α-CsSO₂F was studied in r2SCAN, where its hole mass (along c) equals 7.2 m_e, its hole mass (along b) equals 8.3 m_e and its hole mass (along a) equals 9.9 m_e. TaCrMg₂N₄ (P2/m) was studied in r2SCAN, where its energy above hull equals 0.0 meV/atom, its cohesive energy equals 5.46 eV/atom, its density equals 7.03 g/cm³ and its formation energy with spin-orbit coupling equals -1.206 eV/atom.